1. Ba₂SrTi₃O₉ in Amm2, point defect Cs_{Ba} (site 1 of 2), substitution level 1/4: vdW-DF2 (remark: doubtful: it includes the strain energy of another functional's geometry) energy of substitution 5.05 eV
2. CsOs2O6 in I41/amd, neutral Cs vacancy, 36-atom cell: PBE (remark: doubtful: the average over energy may be far from the value at the Fermi level itself, and can even change the other way) density of states N(E) averaged over approximately EF ± 0.4 eV 0.612 states/eV per atom
3. beta-Ga2Se3 in Cc, (010) surface, 18.0 Å film: PBE E_vac − E_VBM 5.45 eV
4. orthorhombic GeSe, neutral point defect V_{Se}, periodic cell with 32 atoms: LDA theoretical largest energy gap near the Fermi level 0.545 eV, theoretical occupied-unoccupied gap 0.545 eV [experiment: undoped GeSe (orthorhombic, Pnma): band gap 1.16 eV]
5. ScNi₃ in Pm3̄m: PBEsol density of states N(E) averaged over approximately EF ± 0.4 eV 0.988 states/eV per atom, spin polarisation of the electronic states near the Fermi level -23.69 %, maximum local spin moment 0.200 μ_B
6. SrPbNb2O6 in Fm-3m, Tl substituting for Pb, 1 in 4: AM05 density of states N(E) averaged over approximately EF ± 0.4 eV 0.287 states/eV per atom
7. AgCuAu3Sn3 in Pm, Cd substituting for Au (site 3 of 3), 16.7% Cd: PBE density of states N(E) averaged over approximately EF ± 0.4 eV 0.406 states/eV per atom
8. ordered Cs₀.₅K₀.₅ in Pm3̄m: PET-OMAD-S (machine-learned potential) enthalpy of mixing ΔH_mix with respect to pure Im3̄m cesium and Im3̄m potassium 1.016 meV/atom